Simulation summary

clean Cu(111), ordered monolayer of C6H6O (R-OH → RO* + ½ H2, R = phenyl), Γ = 5.21 molecules nm⁻², 2/cell by optB88-vdW on rev-vdW-DF2 geometries (remark: not checked against measurements; noisy by about 0.05 eV) => substrate workfunction (WF) before SAM deposition 5.08 eV